First-principles data

## copper dialuminide [#140], freestanding (100) thin film (t = 0.8 nm), 8 atomic layers, both faces Al-terminated and cut 1.09 Å above the next Al layer, 300 K, current along [001]
r2SCAN results
remark: not checked against measurements
conductance per unit width in the ballistic limit: 8.18 G₀/nm
Sharvin conductance per unit area: 0.793 ×10¹⁵ S/m²
ratio of ballistic conductance per cross-sectional area to that of the bulk: 0.711
CRTA conductivity divided by the bulk value at identical τ: 0.761